DFT results

* BaCuSr2 (R-3m), (11-20)-oriented surface, 8.7 Å thick: MS1 work function Φ 2.41 eV
* BaScSn (P4/nmm), (100)-oriented surface, 12.4 Å thick: HSE06 work function Φ 2.95 eV
* ordered PbS0.2Te0.8 (C2/m), neutral V_Pb (site 2 of 3), 30-atom supercell, referenced to the pure elements: PBEsol E_f 2.04 eV
* Zr8Zn3CdO2 (P1): vdW-DF-cx (remark: doubtful: it includes the strain energy of another functional's geometry) E_form -0.97 eV per atom
* Ge2Sn (I4_1/amd), (001)-oriented surface, hydrogen-terminated film, 13.5 Å thick: LDA electron affinity (EA) 3.79 eV
* BaSnZn (Cmc2_1): r2SCAN density of states within about 0.4 eV of the Fermi energy 0.278 states/eV per atom
* C2GeNb4Sb (P-6m2), neutral V_Nb (site 1 of 2), calculated in a cell of 32 atoms: r2SCAN+SOC density of states within about 0.4 eV of the Fermi energy 0.420 states/eV per atom
* Mo2Ta2W (Fmm2): HSE06 density of states within about 0.2 eV of the Fermi energy 0.499 states/eV per atom
* ZrRh5Al4 (P4/mmm): vdW-DF3-opt1 (remark: doubtful: it includes the strain energy of another functional's geometry) E_form -1.02 eV per atom
* MoNbSi (P-62m), (10-10)-oriented surface, 17.9 Å thick: HSE06 calculated bandgap 0.00 eV
* Cl3Rb (P-1), (100)-oriented surface, 5.5 Å thick: r2SCAN E_surf 0.07 J/m^2
* ordered PdIn0.75Al0.25 (R3), neutral Pd_Al, calculated in a cell of 32 atoms: HSE06 density of states within about 0.4 eV of the Fermi energy 0.324 states/eV per atom
* La2MnRh3Sb4 (C222): PBEsol density of states within about 0.4 eV of the Fermi energy 0.580 states/eV per atom, spin polarization near the Fermi level -4.21 %, largest on-site spin moment 3.421 μ_B
* Ga4RhRu2Sc (R-3m), Si_Ga (next to 6 Ga, 3 Rh, 4 Ru and 1 Sc), 1 out of 16: MACE-MPA-0 (machine-learned potential) substitution energy -0.17 eV
* Ni7Zn (Fm-3m): PBEsol density of states within about 0.4 eV of the Fermi energy 1.292 states/eV per atom, spin polarization near the Fermi level -45.39 %, largest on-site spin moment 0.525 μ_B
* C3PbSi2 (P3m1), neutral V_Si (site 1 of 4), 36-atom supercell, referenced to the pure elements: PBEsol E_f 2.37 eV